Simulation summary

| crystal | space group | case | method | surface energy γ [J m⁻²] |
|---|---|---|---|---|
| InAlO3 (11-20) | R3c, No. 161 | slab thickness = 5.1 Å | PBEsol | 1.28 |